RPBE gives TaSb₂(201̄) surface (space group #12) (slab: large) a DFT-RPBE adsorption energy E_ads of O of -0.12 eV.

RPBE gives the (103) surface of La2FeO4 (space group I4/mmm) a DFT-RPBE adsorption energy E_ads of O of 0.01 eV, a RPBE Ead(CO) of -0.55 eV and a difference in adsorption energy (O minus CO) calculated with the RPBE functional of 0.56 eV.

RPBE predicts that Fe₄Pt₃Au(101) surface (space group #139) (slab: large) has a DFT-RPBE adsorption energy E_ads of O of 0.13 eV.

RPBE gives Mn₂Co₂Ni₂SnGe(112) surface (space group #47) a DFT-RPBE adsorption energy E_ads of O of -0.14 eV, a DFT-RPBE adsorption energy E_ads of C of 1.87 eV and a carbon adsorption energy minus oxygen adsorption energy calculated with the RPBE functional of 2.02 eV.

RPBE gives Tm₂Ni₃Si₅(101) surface (space group #72) a DFT-RPBE adsorption energy E_ads of O of -0.97 eV, a DFT-RPBE adsorption energy E_ads of N of -0.54 eV and a nitrogen adsorption energy minus oxygen adsorption energy calculated with the RPBE functional of 0.42 eV.

RPBE gives Co₅Ge(001) surface (space group #12) (slab: large) a DFT-RPBE adsorption energy E_ads of O of 0.92 eV.

RPBE predicts that Ta₄Ag(001) surface (space group #12) (slab: large) has a DFT-RPBE adsorption energy E_ads of O of 1.97 eV.

RPBE predicts that the (001) surface of Ti22N29 (space group C2/m) (slab: large) has a DFT-RPBE adsorption energy E_ads of O of 1.45 eV.

RPBE gives La₆Nd₄Ir₂₃(0001) surface (space group #164) a DFT-RPBE adsorption energy E_ads of O of -1.07 eV, a DFT-RPBE adsorption energy E_ads of N of -0.63 eV and a nitrogen adsorption energy minus oxygen adsorption energy calculated with the RPBE functional of 0.44 eV.

RPBE gives Pb₂ScHf₆N₆(0001) surface (space group #164) (slab: large) a DFT-RPBE adsorption energy E_ads of O of -1.41 eV.

RPBE predicts that Sc₃ZrAs₄(100) surface (space group #221) (slab: large) has a DFT-RPBE adsorption energy E_ads of O of 0.03 eV.

RPBE gives the (001) surface of Mn2Rh2Sb (space group P4/nmm) (remark: relaxed again to a volume 11% larger than its try's) a DFT-RPBE adsorption energy E_ads of O of 0.72 eV, a RPBE Ead(CO) of -0.80 eV and a difference in adsorption energy (O minus CO) calculated with the RPBE functional of 1.52 eV.

RPBE predicts that tau-Hf₂Co₂₁B₆(111) surface has a DFT-RPBE adsorption energy E_ads of O of -0.50 eV, a DFT-RPBE adsorption energy E_ads of C of 1.86 eV and a carbon adsorption energy minus oxygen adsorption energy calculated with the RPBE functional of 2.37 eV.

RPBE predicts that the (10-1) surface of In3BiTe (space group P21/m) (remark: relaxed again to a c axis 8% longer than its try's) has a DFT-RPBE adsorption energy E_ads of O of 0.86 eV, a RPBE Ead(CO) of -0.01 eV and a difference in adsorption energy (O minus CO) calculated with the RPBE functional of 0.87 eV.

RPBE predicts that Fe₇Pd₃(001) surface (space group #12) (slab: large) has a DFT-RPBE adsorption energy E_ads of O of 0.54 eV.

RPBE gives HfPd (space group #62) a DFT-RPBE adsorption energy E_ads of O of -1.99 eV.

RPBE predicts that Rh₂InAl(001) surface (space group #123) has a DFT-RPBE adsorption energy E_ads of O of 1.12 eV, a RPBE Ead(CO) of -0.34 eV and a difference in adsorption energy (O minus CO) calculated with the RPBE functional of 1.46 eV.

RPBE gives Cu₃Al (space group #59) (remark: +0.07 eV on another face) a DFT-RPBE adsorption energy E_ads of O of 0.29 eV.

RPBE gives Ni₄In₂RhRuO₁₂(100) surface (space group #1) a DFT-RPBE adsorption energy E_ads of O of 1.05 eV, a RPBE Ead(OOH) of 3.15 eV and a difference in adsorption energy (O minus OOH) calculated with the RPBE functional of -2.10 eV.

RPBE predicts that Mo₁₉Si₅B₁₆(001) surface (space group #115) has a DFT-RPBE adsorption energy E_ads of O of -0.05 eV.

RPBE gives the (010) surface of Au2Cd (space group Cmcm) a DFT-RPBE adsorption energy E_ads of O of 1.98 eV, a RPBE Ead(OOH) of 4.12 eV and a difference in adsorption energy (O minus OOH) calculated with the RPBE functional of -2.14 eV.

RPBE gives the (001) surface of Li2Ni4GeSi (space group Pmmn) a DFT-RPBE adsorption energy E_ads of O of -0.22 eV, a RPBE Ead(CO) of -1.55 eV and a difference in adsorption energy (O minus CO) calculated with the RPBE functional of 1.32 eV.

RPBE predicts that Fe₈Ga(110) surface (space group #139) has a DFT-RPBE adsorption energy E_ads of O of -0.67 eV.

RPBE gives Ti₂ZnN(010) surface (space group #63) a DFT-RPBE adsorption energy E_ads of O of -1.57 eV.